r2SCAN predicts that hexagonal RhCa₃ (P6₃/m, No. 176) has an imaginary part of the dielectric constant due to interband transitions at 3 eV of 5.8 and an imaginary part of the dielectric constant due to interband transitions at 5 eV of 2.5. r2SCAN gives orthorhombic SnSr₆Ge₂ (Immm, No. 71) a Fermi-level DOS projected onto Sr 4d orbitals (per eV per Sr atom) of 0.14, a Fermi-level DOS projected onto Sn 5s orbitals (per eV per Sn atom) of 0.022, a Fermi-level DOS projected onto Sn 5p orbitals (per eV per Sn atom) of 0.12, a Fermi-level DOS projected onto Ge 4s orbitals (per eV per Ge atom) of 0.014 and a Fermi-level DOS projected onto Ge 4p orbitals (per eV per Ge atom) of 0.21. HSE06 gives monoclinic Pt₂Ag₃LiO₆ (C2/m, No. 12) a computed band gap of 2.27 eV. r2SCAN gives orthorhombic AlRu₂ (Cmcm, No. 63) a modulus of elasticity in shear of 141 GPa, an elastic modulus of 358 GPa, a Poisson ratio (ν) of 0.27, a ρ_calc of 9.47 g cm⁻³, an inverse volume compressibility of 255 GPa and an A_U of 0.34. r2SCAN predicts that Cu3S2Cl2 (P2/m) has a mean Cu Bader volume of 12.8 Å^3, a mean S Bader volume of 19.9 Å^3 and a mean Cl Bader volume of 24.4 Å^3. r2SCAN predicts that the Mössbauer signal from 119Sn nuclei in tetragonal Sn₂ZnLa₅ (I4/mcm, No. 140) has a chemical isomer shift of tin relative to SnO₂ or CaSnO₃ of 1.95 mm/s, a quadrupolar splitting for Sn of 0.96 mm/s, a principal EFG component V_zz at the Sn site of 10.0 ×10²¹ V/m² and an asymmetry parameter η of the Sn EFG tensor of 0.99. r²SCAN+rVV10 gives monoclinic NpCl₃F (C2/m, No. 12) a neptunium 6d occupation number per atom of 1.5, an occupied Np 6d band centre relative to the VBM of -3.53 eV, a neptunium 5f occupation number per atom of 3.8, an occupied Np 5f band centre relative to the VBM of -0.86 eV, a chlorine 3p occupation number per atom of 5.3 and an occupied Cl 3p band centre relative to the VBM of -2.38 eV. r²SCAN+rVV10 predicts that cubic TaMnTl₆S₈ (P4̄3m, No. 215) has a VB effective density of states at 300 K of 9.1e+18 per cm³, an energy separation to the next valence band of the same spin of 0.00 eV and an absolute energy difference between the majority- and minority-spin VBMs of 1.54 eV. r²SCAN+rVV10 gives tetragonal PmKTe₄ (P4/nbm, No. 125) (remark: 4f levels left out) an energy above hull (E_hull) of 0.0 meV atom⁻¹, a ρ_calc of 5.59 g cm⁻³ and a ΔH_f (incl. SOC) of -1.124 eV/atom. r²SCAN+rVV10 gives orthorhombic KCdCl₃ (potassium trichlorocadmate) (Pnma, No. 62) an effective mass of electrons of 0.44 m0. r2SCAN predicts that monoclinic RbPH₂ (C2/c, No. 15) has an electron DOS effective mass of 0.86 m0, an electron effective density of states (Nc) at 300 K of 2e+19 per cm³, an energy separation to the next conduction band of 0.02 eV, a hole effective mass m_p* of 0.88 m0, a density of states effective mass of holes of 1.1 m0 and a VB effective density of states at 300 K of 2.9e+19 per cm³. r²SCAN+SOC gives RbKCa2As2 (P4mm) a r2SCAN+SOC band gap of 1.87 eV. r2SCAN predicts that orthorhombic Al₃AuHf₄ (Pmm2, No. 25) has an average volume per atom of 19.0 A^3/atom. r2SCAN predicts that tetragonal Mo₂SrSi₂C (P4/mmm, No. 123) has a principal EFG component V_zz at the Sr site of -5.94 ×10²¹ V/m², an asymmetry parameter η of the Sr EFG tensor of 0.00, a magnitude of the Sr quadrupole coupling constant of 43.8 MHz, a highest pure quadrupole resonance frequency of strontium of 7.31 MHz, a principal EFG component V_zz at the Mo site of 17.3 ×10²¹ V/m² and an asymmetry parameter η of the Mo EFG tensor of 0.45. r2SCAN predicts that rhombohedral GdSiO (R3̄m, No. 166) has a principal EFG component V_zz at the Gd site of 4.98 ×10²¹ V/m², an asymmetry parameter η of the Gd EFG tensor of 0.01, a magnitude of the Gd quadrupole coupling constant of 153 MHz, a highest pure quadrupole resonance frequency of gadolinium of 76.4 MHz, a principal EFG component V_zz at the Si site of -3.44 ×10²¹ V/m² and an asymmetry parameter η of the Si EFG tensor of 0.00. r2SCAN predicts that tetragonal Ni₄SrGeP₂ (P4/mmm, No. 123) has a principal EFG component V_zz at the Sr site of -2.96 ×10²¹ V/m², an asymmetry parameter η of the Sr EFG tensor of 0.00, a magnitude of the Sr quadrupole coupling constant of 21.8 MHz, a highest pure quadrupole resonance frequency of strontium of 3.64 MHz, a principal EFG component V_zz at the Ni site of 0.88 ×10²¹ V/m² and an asymmetry parameter η of the Ni EFG tensor of 0.62. r²SCAN+rVV10 predicts that orthorhombic Bi₃Pb₃Ce₂ (Pmmm, No. 47) has a density of states at the Fermi level with spin-orbit coupling of 0.72 per eV per atom. r²SCAN+rVV10 gives tetragonal IrCs₂Cl₅F (I4mm, No. 107) a m_e* in the ab plane of 11 m0 and a c-axis electron effective mass of 11 m0. r2SCAN gives monoclinic KEuSe₂O₆ (C2/c, No. 15) a formation enthalpy of -1.74 eV/atom. r²SCAN+rVV10 shifted to the HSE06 gap gives Cs3Ge2Cl9 (P3m1) a RI (long-wavelength limit) of 1.90, an ε_inf of 3.60, a 589 nm refractive index of 2.09, a double refraction at long wavelengths of 0.008, a birefringence at 589 nm of 0.044 and an absorption threshold for vertical transitions at α = 1 μm⁻¹ of 2.50 eV. r²SCAN+rVV10 predicts that monoclinic UCsOSe₂ (P2₁/m, No. 11) has a formation enthalpy of -2.04 eV/atom. r²SCAN+U gives monoclinic MnMgP₄O₁₂ (C2/c, No. 15) an electron DOS effective mass of 0.52 m0, an electron effective density of states (Nc) at 300 K of 9.5e+18 per cm³, an energy of the next same-spin conduction band above the lowest conduction band of 0.46 eV, a density of states effective mass of holes of 24 m0, a VB effective density of states at 300 K of 2.9e+21 per cm³ and an energy separation to the next valence band of the same spin of 0.14 eV. r²SCAN+U predicts that CaNiO3 (R-3c) has a DOS spin polarization at E_F of 100 %. r2SCAN predicts that triclinic BaC₂O₄ (barium ethanedioate) (P1̄, No. 2) has an effective mass m_n* for electrons 28° away from [101̄] of 2.1 m0, an effective mass m_n* for electrons 12° away from [111] of 3.6 m0 and an effective electron mass at 15° to the b* axis of 22 m0.